gas-phase dissociative electron attachment e⁻ + Se(iPr) → Se + iPr⁻ by r²SCAN-D4//ωB97X-D3(BJ) (remark: not checked against measurements) -> thermochemical reaction threshold ΔE(0 K) 2.86 eV
β-Si3N4(0001) with 6.0 NH2 and 6.0 NH per nm², B atom (in BClH2N; bonded to N and Cl, and to N of the surface) of the adsorbed product of the step N-BCl2* + NH3 → N-BCl(NH2)* + HCl (earlier: BCl3 binds at N-H and loses Cl as HCl), coverage 0.67 per nm² by r²SCAN ΔSCF on r²SCAN+rVV10 geometries (remark: not checked against measurements; the product may have lower forms) -> B 1s core-level shift with respect to B bound to 3 Cl atoms in gaseous BCl3 -4.79 eV, initial-state contribution to the boron 1s chemical shift from boron with 3 bonded chlorine neighbours in BCl3 vapour -3.89 eV, electronic relaxation part of the boron 1s XPS shift, referenced to B attached to 3 Cl in BCl3 vapour -0.90 eV
amorphous InGaZnO_x (In/Ga/Zn molar ratio 1/1/4), O atom (bonded to 2 In and 2 Zn; 2.70 Å from the defect) at interstitial H (charge -1; as H on metal; nearest metals Zn at 1.7 Å, In at 1.8 Å, Zn at 2.6 Å, Ga at 3.2 Å and Zn at 3.2 Å) by r2SCAN (remark: not checked against measurements; a learned potential made the glass; usually not the lowest form at this charge; without the cell's charged background, about 0.2 eV higher per unit of positive charge; with the core hole its sign may differ) -> O 1s binding energy shift in the initial-state approximation, relative to the O mean in the pristine film -0.22 eV, initial-state ΔBE(O 1s) vs. the same atom without the defect 0.00 eV
amorphous In-Zn-O with In:Zn = 2:1, O atom (bonded to 4 In; 2.99 Å from the defect) at an O vacancy holding two H (charge 0; as two H on metals; the missing O was bonded to 2 In and 2 Zn; nearest metals In at 2.1 Å, Zn at 2.2 Å, Zn at 2.3 Å, In at 2.3 Å and Zn at 3.3 Å) by r2SCAN (remark: not checked against measurements; a learned potential made the glass; with the core hole its sign may differ) -> O 1s binding energy shift in the initial-state approximation, relative to the O mean in the pristine film 0.24 eV, initial-state ΔBE(O 1s) vs. the same atom without the defect 0.14 eV
silanol-terminated SiO2 (α-cristobalite, (101) face) with 4.9 single ≡Si–OH sites per nm², Si atom (in C3H9O3Si; bonded to O and 2 C, and to O of the surface) of the adsorbed product of the step O-SiMe3* + O3 → O-SiMe2(OOOMe)* (earlier: SiMe3(NMe2) binds at O-H and loses NMe2 as HNMe2), surface coverage 0.61 nm⁻² by r²SCAN+rVV10 (remark: the product may have lower forms) -> Si-O bond distance 1.71 Å, Si-C bond distance 1.84 Å, r(Si_ads–O_surf) 1.64 Å, vertical offset Δz from the highest non-H atom of the pre-adsorption surface 1.3 Å
vacancy-compensated ZB AlN (2.08% of cation sites and 2.08% of N sites vacant), variable-cell relaxation to zero stress, Al47N47 supercell by r²SCAN+rVV10 -> lattice constant a 4.376 Å
O-site F in amorphous In-Ga mixed oxide ([In]:[Ga] = 3:1), O site originally coordinated by Ga (1.91 Å) and three In (2.20, 2.21 and 2.33 Å) by HISS (remark: a learned potential made the glass; not checked against measurements; one site in one model) -> energy of the oxygen vacancy filling reaction with half a molecule of F2 (defect charge 0 unfilled and +1 filled, Fermi level at the conduction band minimum, negative if favoured) -5.04 eV, energy of the oxygen vacancy filling reaction with half a molecule of F2 (defect charge +2 unfilled and +1 filled, Fermi level at the conduction band minimum, negative if favoured) -4.54 eV
surface reaction CH4_ads → CH3_ads + H_ads on HfN(100), Hf/N termination by harmonic transition-state theory on optB88-vdW//rev-vdW-DF2 (remark: the same calculation in rev-vdW-DF2 missed its lab check on barriers; the program warned about an electronic state) -> log10 of the rate constant of the forward reaction in s⁻¹ at 200 °C -0.6, log10 of the rate constant of the forward reaction in s⁻¹ at 300 °C 1.6, log10 of the rate constant of the forward reaction in s⁻¹ at 400 °C 3.1, log10 of the backward rate constant in site⁻¹ s⁻¹ at 300 °C and unit coverages -2.3
CaAu5 (F-43m), r2SCAN-relaxed structure by r²SCAN + spin-orbit coupling + Boltzmann transport with a constant mean free path (remark: the same calculation in r2SCAN missed its lab check) -> ordinary Hall coefficient for ωcτ ≪ 1 at 295 K (RH < 0 for electrons) -1.89 ×10⁻¹⁰ m³/C
Sc3SnC (Pm-3m), r2SCAN-relaxed structure by r²SCAN + spin-orbit coupling + Boltzmann transport with a constant relaxation time (remark: the same calculation in r2SCAN missed its lab check on Hall coefficients for a constant mean free path) -> ordinary Hall coefficient for ωcτ ≪ 1 at 295 K (RH < 0 for electrons) -4.12 ×10⁻¹⁰ m³/C
solid Rh2(C14H18)(CO)4 (C14H18 has SMILES CC1=C(C)C2=C(C)C(C)=C(C)C2=C1C), molecular crystal, space group P21/c, 4 formula units per primitive cell by rev-vdW-DF2 -> ρ 1.855 g/cm3, unique-axis lattice constant 10.751 Å
clean TiN(100) surface, bis(ethylcyclopentadienyl)ruthenium adsorbed on a full inhibitor layer of butylamine (bound by BuNH2 → C4H10N* + ½ H2; 5.6 per nm²), less one molecule per cell,, lateral cell area: 1.78 nm² by optB88-vdW//r²SCAN+rVV10 (remark: not checked against measurements) -> energy change on adsorption of the intact molecule (negative if bound) -1.14 eV